Simulation summary

AuCu₂Pd₅ [I4/mmm, #139], Pt atom occupying a Cu lattice site, 1/8 substitution
functional: PBEsol
density of electronic states g(E) within roughly 0.4 eV on either side of the Fermi level: 0.991 states/eV per atom